Within CAM-B3LYP, Zr substituting for Zn in Cu2ZnSiS4 (space group Pmn21) (1 in 4) (remark: doubtful) is found to have a computed largest eigenvalue gap in the neighborhood of the Fermi level of 3.206 eV. Experimentally, undoped Cu2ZnSiS4 (orthorhombic, wurtzite-derived, Pmn21) has a band gap of 2.94 eV.
The Sc$_{\mathrm{Ti}}$ defect in Ti$_{4}$Co$_{7}$Ge$_{6}$ (space group No. 229) (1 in every 8 substituted) was studied in PBEsol+DMFT, where its long-time d-shell moment in the paramagnet (maximum over sites) equals 0.136 μ_B and its max. d-shell μ$_{inst}$ equals 1.610 μ_B.
Within HSE06, the neutral Al$_{\mathrm{Li}}$ defect in LiAl$_{5}$O$_{8}$ (space group No. 212) (56-atom supercell, elemental reference states) (remark: doubtful: it includes the strain energy of another functional's geometry) is found to have a ΔE$_{f}$ of 7.30 eV.
Within PBEsol, the Cd$_{\mathrm{Al}}$ defect in Pt$_{2}$Al (space group No. 62) (1 in every 8 substituted) is found to have a substitution energy of 2.24 eV.
W3Ta2MoAl2 (space group Pm) was studied in HSE06, where its Voigt–Reuss–Hill shear modulus equals 129.8 GPa, its VRH Young's modulus equals 330.2 GPa, its maximum phonon frequency at Γ (simulation cell) equals 340.8 cm^-1, its energy relative to the composition-weighted average of W$_{3}$Mo$_{3}$Al$_{2}$ and W$_{3}$Ta$_{3}$Al$_{2}$ in their Pmm2 forms equals -42.21 meV atom⁻¹, its Poisson's ratio from the Hill-averaged bulk and shear moduli equals 0.271 and its v$_{L}$ (polycrystal) equals 5.449 km/s.
Within r2SCAN, the CaPtCuGa$_{2}$(100) surface (space group No. 119) (6.2 Å thick) is found to have an avg. NN distance r$_{NN}$ of 2.550 Å, a separation of the film's two opposite outermost atomic planes of 4.914 Å and a shortest interatomic distance of 2.393 Å.
the TiO$_{2}$(001) surface (space group No. 62) (4.5 Å thick) was studied in Buckingham (force field), where its surface energy γ equals 0.73 J/m². In the lab, TiO2 (rutile, P42/mnm) shows a mean surface energy of 2.2 J/m² (anhydrous surface).
the Ni$_{5}$GeAs$_{2}$(001) surface (space group No. 71) (5.6 Å thick) was studied in HISS, where its DOS within ~0.2 eV of E$_{F}$ equals 0.491 states/eV per atom.